[r2SCAN and r2SCAN+rVV10] Bi₃SbS₆ (Cmc2₁): largest electronic linear electro-optic coefficient r^el = 2.09 pm/V